Crystal; Symmetry; Case; expt.; Method; Remark; Heat of formation [eV/atom]
NaAu3ZrSe2S2; Cmm2, orthorhombic; -; -; r²SCAN+SOC; -; -0.71
Na2O; P63mc; -; Na2O (Fm-3m): formation enthalpy = -414.6 kJ/mol (298 K); PBEsol+D3(BJ); doubtful: it includes the strain energy of another functional's geometry; -1.24
SbNS2Cl6; Immm, orthorhombic; -; -; r²SCAN+D4; doubtful: it includes the strain energy of another functional's geometry; -0.54
Y2Bi4O9; C2/m; -; -; vdW-DF-C09; doubtful: it includes the strain energy of another functional's geometry; -2.23
SrCa3Pt2Pd; R-3m, rhombohedral; R-3m order with 25% unlike pairs; -; PBEsol; -; -0.69
FeNiAs; P-62m, hexagonal; -; -; PBEsol; not the ground state; -0.19
ScAlN2; R-3m; -; -; PET-MAD-S 1.6 (machine-learned potential); -; -1.80
LaAuSTe; R-3m, rhombohedral; -; -; r²SCAN+D3(BJ); -; -1.43
InSnSe; R-3m; -; -; HSE06+D3(BJ); doubtful: it includes the strain energy of another functional's geometry; -0.32
La3TeO3; R-3; -; -; PBEsol; -; -2.93
La2Ag3Al; Fmmm; -; -; MS-PBEl; doubtful: it includes the strain energy of another functional's geometry; -0.36
Pt2CuAl; P2/m, monoclinic; -; -; OFR2; -; -0.49
HfIrPd; Cmcm, orthorhombic; -; -; SevenNet-0 (machine-learned potential); doubtful: it relaxed to a cell whose proportions differ from the given one's by over 8%; -0.86
Ag3AlB8; P6/mmm, hexagonal; -; -; r2SCAN; -; 0.33
Ag2PdF3Br; Amm2, orthorhombic; -; -; SevenNet-l3i5 (machine-learned potential); -; -0.91
La3In2Ge4; C2/m, monoclinic; -; -; r2SCAN; -; -0.69
InAl3NSb3; R3m, rhombohedral; -; -; OFR2; -; -0.11
MoW3S7Te; P3m1; -; -; TM; doubtful: it includes the strain energy of another functional's geometry; -0.81
ordered Hf0.5Zr0.5C; P-6m2, hexagonal; -; -; revTPSS; doubtful: it includes the strain energy of another functional's geometry; -0.99
Zr2Mo2C3N; R-3m, rhombohedral; -; -; PBEsol; -; -0.53
FePd2Ga; P4/mmm, tetragonal; -; -; MS-PBEl; doubtful: it includes the strain energy of another functional's geometry; -0.39
WPt6Ti5; Cmmm; -; -; LDA; doubtful: it includes the strain energy of another functional's geometry; -0.81
Ni6Se; R-3m, rhombohedral; -; -; PBEsol; -; 0.05
NiAg3Cu4; P2/m, monoclinic; -; -; r2SCAN; -; 0.17
C11H17NS3; P1; -; -; LDA; doubtful: it includes the strain energy of another functional's geometry; -0.19
Pd2Se3; R-3m, rhombohedral; -; -; SevenNet-l3i5 (machine-learned potential); doubtful: it includes the strain energy of another functional's geometry; -0.27
NiWAs2; P63/mmc, hexagonal; -; -; r2SCAN; -; -0.15
C2H6Cu; P21/c, monoclinic; -; -; LDA; doubtful: it includes the strain energy of another functional's geometry; 0.04
CaCuOTe; P4/nmm, tetragonal; -; -; PBEsol+D3(BJ); -; -1.15
FePdMg2N; P4/mmm, tetragonal; -; -; MACE-MPA-0 (machine-learned potential); -; -0.38
MgZnSnO4; Cm, monoclinic; -; -; PBEsol; -; -1.92
LiCuBi2O2S2; P-4m2, tetragonal; -; -; LDA; -; -1.10